Calculated properties

[DFT (r2SCAN)] MoAl5 (space group P6322, #182): density of states within about 0.4 eV of the Fermi level = 0.187 states/eV per atom
[WC] Sr2Co2O5 (space group P4/mmm), neutral Sr vacancy, 36-atom cell (remark: doubtful): density of states within about 0.4 eV of the Fermi level = 0.476 states/eV per atom, spin polarisation near the Fermi level = -76.69 %
[DFT (r2SCAN)] LaAc (space group P4/mmm, #123): density of states within about 0.4 eV of the Fermi level = 1.591 states/eV per atom, shear modulus (Hill average) = 12.74 GPa, Young's modulus (Hill average) = 32.26 GPa, longitudinal speed of sound in a polycrystal = 2.335 km/s
[DFT (PBEsol)] YSc7N8 (space group C2/m, #12), substitutional O on the N site (site 3 of 4), 12.5% O doping: density of states within about 0.4 eV of the Fermi level = 0.107 states/eV per atom
[WC] Ta2W2GeSi7 (space group Cm, #8): density of states within about 0.4 eV of the Fermi level = 0.239 states/eV per atom
[DFT (PBEsol)] Fe2As (space group P4/nmm), Ni substituting for Fe (12-fold site), 1 in 16: density of states within about 0.4 eV of the Fermi level = 0.956 states/eV per atom, spin polarisation near the Fermi level = -50.51 %, net spin moment of the cell = 22.97 μB, largest spin moment on one atom = 2.078 μB
[DFT-LDA] Ta4GeC3 (space group P-43m, #215), neutral missing Ge atom, 64-atom supercell: density of states within about 0.4 eV of the Fermi level = 0.451 states/eV per atom
[DFT (PBEsol)] CoNi3Si8 (space group Pm-3m, #221), substitutional Mn on the Ni site, 1-in-6 replacement: density of states within about 0.4 eV of the Fermi level = 0.249 states/eV per atom
[LAK] TiVSi4 (space group P21/m, #11): density of states within about 0.4 eV of the Fermi level = 0.424 states/eV per atom
[DFT (r2SCAN)] Li2Mg (space group Cmcm, #63), substitutional Pb on the Mg site, 1-in-12 replacement: density of states within about 0.4 eV of the Fermi level = 0.419 states/eV per atom
[AM05] Nb4AsP3 (space group Cm, #8): density of states within about 0.4 eV of the Fermi level = 0.270 states/eV per atom
[PBE+D3(BJ)] TaWS4 (space group P-3m1), Nb substituting for Ta, 1 in 6 (remark: doubtful): density of states within about 0.4 eV of the Fermi level = 0.324 states/eV per atom
[DFT (PBEsol)] Cu4Zr3Pd (space group Im-3m, #229): density of states within about 0.4 eV of the Fermi level = 0.891 states/eV per atom
[DFT (r2SCAN)] AlB2 (aluminum diboride) (space group P6/mmm, #191), substitutional Hg on the Al site, 1-in-8 replacement: density of states within about 0.4 eV of the Fermi level = 0.144 states/eV per atom
[PW91] Co2Pd (space group P-3m1, #164), substitutional Ga on the Co site, biaxial ε∥ = -1% in (0001) ({111} in cubic indices), 25% Ga: density of states within about 0.4 eV of the Fermi level = 0.951 states/eV per atom, spin polarisation near the Fermi level = -50.87 %, net spin moment of the cell = 5.22 μB, largest spin moment on one atom = 1.791 μB
[DFT (r2SCAN)] TiP-type zirconium monoarsenide, neutral As antisite on the Zr site, 32-atom supercell: density of states within about 0.4 eV of the Fermi level = 0.359 states/eV per atom
[SCAN] NaCu4S2O2 (space group P3m1, #156): density of states within about 0.4 eV of the Fermi level = 0.329 states/eV per atom
[DFT (PBEsol)] TiTaSi4 (space group C2), Sn substituting for Si (site 1 of 4), 1 in 20: density of states within about 0.4 eV of the Fermi level = 0.415 states/eV per atom
[r²SCAN+rVV10] Pd4S (tetrapalladium sulfide) (space group P-421c, #114), neutral Pd antisite on the S site, 40-atom supercell: density of states within about 0.4 eV of the Fermi level = 0.640 states/eV per atom
[DFT (PBE)] NbWCN (space group Pmm2, #25), neutral missing W atom, 32-atom supercell: density of states within about 0.4 eV of the Fermi level = 0.283 states/eV per atom
[DFT (r2SCAN)] TaMo5 (space group Cmmm, #65): density of states within about 0.4 eV of the Fermi level = 0.501 states/eV per atom
[DFT (PBEsol)] CaHfIrZn (space group F-43m, #216), neutral Ca antisite on the Zn site, 32-atom supercell: density of states within about 0.4 eV of the Fermi level = 0.580 states/eV per atom
[r²SCAN+D3(BJ)] Y3ScCu4 (space group Im-3m, #229): density of states within about 0.4 eV of the Fermi level = 0.632 states/eV per atom
[DFT (PBE)] WSiC2 (space group R3m, #160), substitutional P on the C site (3-fold site), 7.14% P doping: density of states within about 0.4 eV of the Fermi level = 0.395 states/eV per atom
[DFT (r2SCAN)] Ba2CaPbNb4O12 (space group Fmmm, #69), neutral Pb antisite on the Ba site, 40-atom supercell: density of states within about 0.4 eV of the Fermi level = 0.297 states/eV per atom
[DFT (PBEsol)] Sc3B5As8 (space group Pm, #6), substitutional Se on the As site (site 8 of 8), 1-in-16 replacement: density of states within about 0.4 eV of the Fermi level = 0.287 states/eV per atom
[DFT (r2SCAN)] Ti2CN (space group Pmm2, #25), substitutional O on the C site, 12.5% O doping (remark: doubtful): density of states within about 0.4 eV of the Fermi level = 0.619 states/eV per atom
[rev-vdW-DF2] Y2Al2GeSi (space group C2/m, #12), substitutional As on the Ge site, 25% As doping: density of states within about 0.4 eV of the Fermi level = 0.303 states/eV per atom
[DFT-LDA] Ti3Rh5 (space group Pbam), Hf substituting for Ti (12-fold site), 16.7% Hf: density of states within about 0.4 eV of the Fermi level = 0.534 states/eV per atom
[DFT (PBEsol)] Co3Fe (space group Pm-3m, #221): density of states within about 0.4 eV of the Fermi level = 1.188 states/eV per atom, spin polarisation near the Fermi level = -38.70 %, largest spin moment on one atom = 2.512 μB
[PBE+D3(BJ)] AlCu (space group R-3m, #166), neutral missing Cu atom, 32-atom supercell (remark: doubtful: the k-mesh, or the interpolation on it, may be too coarse): density of states within about 0.4 eV of the Fermi level = 0.320 states/eV per atom
[DFT (PBEsol)] Sc2Al (space group P63/mmc), Ga substituting for Al, 1 in 12: density of states within about 0.4 eV of the Fermi level = 1.118 states/eV per atom